transition-state theory on rev-vdW-DF2//r2SCAN+rVV10 gives H2 adsorbed on a full inhibitor layer of isopropanol (bound by iPrOH + OH* → C3H7O* + H2O; 3.6 per nm²) on a-Al2O3 (7.2 OH/nm²) (1.11 nm² supercell, gas pressure 10 Pa) (remark: r2SCAN+rVV10 missed its lab check on layers' densities and losses; one patch of a glass that a learned potential made; the slab has a lower form) a log10 of the equilibrium site occupancy (fraction of sites) by the intact molecule at 250 °C, neglecting reactions of -9.0.
transition-state theory on optB88-vdW//r2SCAN+rVV10 predicts that (cyclopentadienyl)tris(dimethylamido)hafnium adsorbed on a full inhibitor layer of methanesulfonic acid (bound by MeSO3H → CH3SO3* + ½ H2; 5.4 per nm²) on clean (111) surface of copper (1.48 nm² supercell, gas pressure 10 Pa) (remark: not checked against measurements; the reference layer relaxed to a lower form; with estimated vibrations) has a log10 of the equilibrium site occupancy (fraction of sites) by the intact molecule at 250 °C, neglecting reactions of -7.1.
transition-state theory on optB88-vdW//r2SCAN+rVV10 predicts that Hf(NO3)4 adsorbed on a full inhibitor layer of bis(dimethylamino)dimethylsilane (bound by SiMe2(NMe2)2 + H* → SiC4H12N* + C2H7N; 2.1 per nm²) on a-SiO2 (4.1 OH/nm²) (1.45 nm² supercell, gas pressure 10 Pa) (remark: not checked against measurements; one patch of a glass that a learned potential made; the slab has a lower form; with estimated vibrations) has a log10 of the equilibrium site occupancy (fraction of sites) by the intact molecule at 250 °C, neglecting reactions of -7.4.
transition-state theory on rev-vdW-DF2//r2SCAN+rVV10 predicts that tricarbonyl(2,3-dimethylbutadiene)ruthenium adsorbed on a full inhibitor layer of 3-hexyne (bound by hexyne → C6H9* + ½ H2; 3.2 per nm²) on clean (0001) surface of ruthenium (1.57 nm² supercell, gas pressure 10 Pa) (remark: not checked against measurements; with estimated vibrations) has a log10 of the equilibrium site occupancy (fraction of sites) by the intact molecule at 250 °C, neglecting reactions of -11.8.
transition-state theory on rev-vdW-DF2//r2SCAN+rVV10 predicts that tricarbonyl(2,3-dimethylbutadiene)ruthenium adsorbed on a full inhibitor layer of 3-hexyne (bound by hexyne → C6H9* + ½ H2; 2.8 per nm²), less one molecule per cell, on clean (100)-oriented TiN surface (1.78 nm² supercell, gas pressure 10 Pa) (remark: not checked against measurements; its electronic state is in doubt; the adsorbed precursor has a lower state, perhaps behind a barrier; with estimated vibrations) has a log10 of the equilibrium site occupancy (fraction of sites) by the intact molecule at 250 °C, neglecting reactions of -8.9.
transition-state theory on rev-vdW-DF2//r2SCAN+rVV10 gives (3-aminopropyl)triethoxysilane adsorbed on a-HfO2 (6.7 OH/nm²) (1.19 nm² supercell, gas pressure 10 Pa) (remark: not checked against measurements; one patch of a glass that a learned potential made) a log10 of the equilibrium site occupancy (fraction of sites) by the intact molecule at 250 °C, neglecting reactions of -1.1.
transition-state theory on optB88-vdW//r2SCAN+rVV10 gives H2 adsorbed on a full inhibitor layer of CF3COOH (bound by CF3COOH + NH2* → C2O2F3* + NH3; 3.4 per nm²) on amorphous Si3N4, surface groups: 4.3 NH2/nm² + 4.3 NH/nm² (1.16 nm² supercell, gas pressure 10 Pa) (remark: r2SCAN+rVV10 missed its lab check on layers' densities and losses; one patch of a glass that a learned potential made; the slab has a lower form) a log10 of the equilibrium site occupancy (fraction of sites) by the intact molecule at 250 °C, neglecting reactions of -6.8.
transition-state theory on optB88-vdW//r2SCAN+rVV10 gives HfCl4 adsorbed on a full inhibitor layer of hexafluoroacetylacetone (enol) (bound by Hhfac → C5HO2F6* + ½ H2; 2.0 per nm²), less one molecule per cell, on clean (110) surface of tungsten (1.48 nm² supercell, gas pressure 10 Pa) (remark: not checked against measurements; with estimated vibrations) a log10 of the equilibrium site occupancy (fraction of sites) by the intact molecule at 250 °C, neglecting reactions of 0.0.